Ca3In12Sn (P4/mmm)
functional: BEEF-vdW
DOS near EF (about ±0.4 eV): 0.495 states/eV per atom

TaAu5 (Amm2), Hf substituting for Ta, 1 in 6
functional: PBEsol
DOS near EF (about ±0.4 eV): 0.493 states/eV per atom

TaTi2Sn2Se10 (P3m1), substitutional arsenic impurity at the selenium site (As_Se) (site 9 of 10), on 1 of 30 sublattice sites
functional: r2SCAN+D3(BJ)
DOS near EF (about ±0.4 eV): 0.344 states/eV per atom

Ta8Nb2C5 (P-1)
functional: HISS
DOS near EF (about ±0.4 eV): 0.212 states/eV per atom

In3Se4 (R-3m), P substituting for Se (3-fold site), 1 in 16
functional: r2SCAN+D3(BJ)
DOS near EF (about ±0.4 eV): 0.130 states/eV per atom

Zr5TaGe4 (P4/m), neutral Zr vacancy (6-fold site), 30-atom cell
functional: vdW-DF-C09
DOS near EF (about ±0.4 eV): 0.652 states/eV per atom

Hf2Nb2CN3 (P2/m), neutral C vacancy, 32-atom cell
functional: r²SCAN
DOS near EF (about ±0.4 eV): 0.371 states/eV per atom

ScPtAl (Pnma)
functional: rSCAN
DOS near EF (about ±0.4 eV): 0.483 states/eV per atom